First-principles data

At the binary-encounter-Bethe (BEB) theory on G0W0 levels//ωB97X-D3(BJ) level, gaseous RhHF2 (name: difluorohydridorhodium) (remark: not checked against measurements) shows a σ<sub>max</sub> (total electron-impact ionization) of 8.13 Å² and an electron energy at the peak of the ionisation cross section of 100 eV.

At the PBEsol ΔSCF on r²SCAN geometries level, a Hf atom (bonded to 6 O at 2.01 to 2.23 Å and 1 Pt at 3.43 Å; 2.2 Å from the defect's centre; 2.6 Å into the monoclinic HfO2(010) from the electrode's outer plane) at an O vacancy (4.1 Å into the monoclinic HfO2(010) from the electrode's outer plane) in a stack of monoclinic HfO2(010) between Pt(111) electrodes (remark: atoms' shifts narrowly missed their lab check; one small model of the interface; atoms move off their sites; the defect has rebonded away from its first site; the shift's zero is unsure by a few tenths of an eV; the frozen core made Hf's shifts 21% too large in test molecules) shows a Hf 4f BE shift (zero at the mean line of defect-free monoclinic HfO<sub>2</sub>(010), 3–5.5 Å from the metal) of -0.20 eV, an initial-state component of the Hf 4f CLS vs. the mean line in pristine m-HfO<sub>2</sub>(010) at 3–5.5 Å from the metal of 0.27 eV and a Hf 4f core-level shift due to final-state effects, taking as reference the mean line 3 to 5.5 Å from the metal in the defect-free monoclinic HfO<sub>2</sub>(010) film of -0.47 eV.